Computed values

GGA-PBEsol predicts that the strontium titanium ruthenium oxide Sr<sub>2</sub>TiRuO<sub>6</sub> (space group P4/mmm) ((001) plane strained biaxially by +0.8%) (remark: doubtful) has a near-E<sub>F</sub> spin polarization of 16.12 % and a largest on-site spin moment of 0.316 Bohr magnetons.

GGA-PBEsol predicts that the cadmium copper oxide CdCuO<sub>2</sub> (space group P3m1) (uniaxially strained by +2.4% along [0001]) has a near-E<sub>F</sub> spin polarization of -29.44 %, an energy relative to the unstrained structure of 2.485 meV per atom and a longitudinal stress in uniaxial tension (+) or compression (−) of 2.542 GPa.

r²SCAN gives CoAl (space group P213) (remark: doubtful) a near-E<sub>F</sub> spin polarization of -33.70 % and a largest on-site spin moment of 0.765 Bohr magnetons.

GGA-PBE predicts that the lanthanum cobalt aluminum oxide La<sub>2</sub>CoAlO<sub>6</sub> (space group P4/mmm) (remark: doubtful: the k-mesh, or the interpolation on it, may be too coarse) has a near-E<sub>F</sub> spin polarization of -30.30 % and a largest on-site spin moment of 0.201 Bohr magnetons.

GGA-PBE predicts that the lanthanum cerium hydride LaCeH<sub>6</sub> (space group R-3m) has a near-E<sub>F</sub> spin polarization of 99.14 % and a largest on-site spin moment of 0.941 Bohr magnetons.

GGA-PBE gives Nd<sub>2</sub>SbO<sub>2</sub> (space group I4/mmm) ((110) plane strained biaxially by -2%) a near-E<sub>F</sub> spin polarization of 90.99 % and a largest on-site spin moment of 2.877 Bohr magnetons.

GGA-PBEsol predicts that intermetallic RuCo (space group R-3m) (remark: not the ground state; doubtful) has a near-E<sub>F</sub> spin polarization of 2.72 % and a largest on-site spin moment of 0.618 Bohr magnetons.

GGA-PBE gives a freestanding sheet of vanadium tin selenide VSnSe<sub>4</sub> (uniaxial Δa/a<sub>0</sub> = -1%, with a the shortest lattice vector) (remark: doubtful) a near-E<sub>F</sub> spin polarization of 47.30 % and a largest on-site spin moment of 0.822 Bohr magnetons.

GGA-PBEsol predicts that SnRuPb2O6 (space group P4/mmm) (remark: doubtful) has a near-E<sub>F</sub> spin polarization of 5.34 % and a largest on-site spin moment of 0.860 Bohr magnetons.

TPSS predicts that intermetallic TiCo (space group Pm-3m) (remark: not the ground state; doubtful) has a near-E<sub>F</sub> spin polarization of 64.05 %.

revTPSS predicts that the lead titanium ruthenium oxide Pb<sub>2</sub>TiRuO<sub>6</sub> (space group Pmm2) (same cell size and shape as Ba<sub>2</sub>TiRuO<sub>6</sub>) (remark: doubtful) has a near-E<sub>F</sub> spin polarization of 15.86 % and a largest on-site spin moment of 0.906 Bohr magnetons.

GGA-PBE gives the strontium ruthenium tantalum oxide Sr<sub>2</sub>RuTaO<sub>6</sub> (space group P4/mmm) (remark: doubtful) a near-E<sub>F</sub> spin polarization of -44.98 %.